Simulation summary

transition-state theory on optB88-vdW//r²SCAN+rVV10 run on a-Si₃N₄ with 4.3 NH₂/nm² and 4.3 NH/nm², tricarbonyl(trimethylenemethane)ruthenium adsorbed on a full inhibitor layer of butyltrihydroxysilane (bound by Si(nBu)(OH)3 + NH2* → SiC4H11O3* + NH3; 3.4 per nm²), 1.16 nm² cell (remark: not checked against measurements; one patch of a glass that a learned potential made; the slab has a lower form; with estimated vibrations) finished: log10 of the first-order rate constant for molecular desorption in s⁻¹ at 150 °C = 10.2, log10 of the first-order rate constant for molecular desorption in s⁻¹ at 250 °C = 11.7, log10 of the first-order rate constant for molecular desorption in s⁻¹ at 350 °C = 12.6
transition-state theory on r²SCAN+rVV10 run on amorphous HfO₂ surface with an OH density of 6.7 nm⁻², MoCl5 adsorbed on a full inhibitor layer of butylphosphonic acid (bound by BuPO3H2 + OH* → PC4H10O3* + H2O; 3.3 per nm²), 1.19 nm² cell (remark: not checked against measurements; one patch of a glass that a learned potential made; the adsorbed precursor has a lower state, perhaps behind a barrier; with estimated vibrations) finished: log10 of the first-order rate constant for molecular desorption in s⁻¹ at 250 °C = 12.4
transition-state theory on optB88-vdW//r²SCAN+rVV10 run on bare Cu(111), tetrakis(dimethylamido)zirconium adsorbed on a full inhibitor layer of acetylacetone (enol) (bound by Hacac → C5H7O2* + ½ H2; 2.7 per nm²), 1.48 nm² cell (remark: not checked against measurements; with estimated vibrations) finished: log10 of the first-order rate constant for molecular desorption in s⁻¹ at 150 °C = 9.6, log10 of the first-order rate constant for molecular desorption in s⁻¹ at 250 °C = 11.4, log10 of the first-order rate constant for molecular desorption in s⁻¹ at 350 °C = 12.6
transition-state theory on rev-vdW-DF2//r²SCAN+rVV10 run on Si(100)-(2×1), with one H on each dimer atom, carrying the product of Si-H* + MoCl5 → Si-MoCl4* + HCl, H2 adsorbed, 1.18 nm² cell (remark: not checked against measurements) finished: log10 of the first-order rate constant for molecular desorption in s⁻¹ at 150 °C = 12.4, log10 of the first-order rate constant for molecular desorption in s⁻¹ at 250 °C = 12.3, log10 of the first-order rate constant for molecular desorption in s⁻¹ at 350 °C = 12.2, log10 of the first-order rate constant for molecular desorption in s⁻¹ at 450 °C = 12.1
transition-state theory on r²SCAN+rVV10 run on Cu₂O(100) with 5.6 bridging OH per 100 Å² (model for the native oxide on copper), tetrakis(dimethylamido)hafnium adsorbed on a full inhibitor layer of butylphosphonic acid (bound by BuPO3H2 + OH* → PC4H10O3* + H2O; 5.6 per nm²), less one molecule per cell,, 1.43 nm² cell (remark: not checked against measurements; the reference layer relaxed to a lower form; with estimated vibrations) finished: log10 of the first-order rate constant for molecular desorption in s⁻¹ at 150 °C = 11.8
transition-state theory on optB88-vdW//r²SCAN+rVV10 run on clean (0001) facet of Ru, (2,4-dimethylpentadienyl)(ethylcyclopentadienyl)ruthenium adsorbed on a full inhibitor layer of butanethiol (bound by BuSH → C4H9S* + ½ H2; 5.7 per nm²), 1.57 nm² cell (remark: not checked against measurements; with estimated vibrations) finished: log10 of the first-order rate constant for molecular desorption in s⁻¹ at 150 °C = 11.9
transition-state theory on rev-vdW-DF2//r²SCAN+rVV10 run on clean (110) facet of W, Mo(C6H6)2 adsorbed on a full inhibitor layer of (dimethylamino)trimethylsilane (bound by SiMe3(NMe2) → SiC5H14N* + ½ H2; 2.0 per nm²), 1.48 nm² cell (remark: not checked against measurements; a structure isn't fully relaxed; it binds more strongly between the inhibitors; rates may be too high at low temperature; the adsorbed precursor has a lower state, perhaps behind a barrier; with estimated vibrations) finished: log10 of the first-order rate constant for molecular desorption in s⁻¹ at 150 °C = 12.4
transition-state theory on rev-vdW-DF2//r²SCAN+rVV10 run on TiN(111) fully covered by F atoms sitting where the next N layer would be, bis(cyclopentadienyl)ruthenium adsorbed, 0.93 nm² cell (remark: not checked against measurements) finished: log10 of the first-order rate constant for molecular desorption in s⁻¹ at 150 °C = 12.6
transition-state theory on r²SCAN+rVV10 run on amorphous Al₂O₃ surface with an OH density of 7.2 nm⁻², H2 adsorbed on a full inhibitor layer of methanesulfonic acid (bound by MeSO3H + OH* → CH3SO3* + H2O; 3.6 per nm²), 1.11 nm² cell (remark: this method missed its lab check on layers' densities and losses; one patch of a glass that a learned potential made; the reference surface relaxed to a lower form; the slab has a lower form) finished: log10 of the first-order rate constant for molecular desorption in s⁻¹ at 350 °C = 13.0, log10 of the first-order rate constant for molecular desorption in s⁻¹ at 450 °C = 13.0
transition-state theory on rev-vdW-DF2//r²SCAN+rVV10 run on amorphous SiO₂ surface with an OH density of 4.1 nm⁻², MoOCl4 adsorbed on a full inhibitor layer of butylphosphonic acid (bound by BuPO3H2 + OH* → PC4H10O3* + H2O; 3.4 per nm²), 1.45 nm² cell (remark: not checked against measurements; one patch of a glass that a learned potential made; the slab has a lower form; with estimated vibrations) finished: log10 of the first-order rate constant for molecular desorption in s⁻¹ at 250 °C = 12.4
transition-state theory on r²SCAN+rVV10 run on clean (0001) facet of Co, HfCl4 adsorbed on a full inhibitor layer of 3-hexyne (bound by hexyne → C6H9* + ½ H2; 3.4 per nm²), 1.47 nm² cell (remark: not checked against measurements; with estimated vibrations) finished: log10 of the first-order rate constant for molecular desorption in s⁻¹ at 150 °C = 12.8
transition-state theory on HSE06-D3(BJ)//r²SCAN+rVV10 run on amorphous Ta2O5 with 4.7 OH per nm², tetrakis(dimethylamido)hafnium adsorbed on a full inhibitor layer of acetic acid (bound by AcOH + OH* → C2H3O2* + H2O; 3.9 per nm²), 1.27 nm² cell (remark: not checked against measurements; one patch of a glass that a learned potential made; the slab has a lower form; with estimated vibrations) finished: log10 of the first-order rate constant for molecular desorption in s⁻¹ at 150 °C = 12.9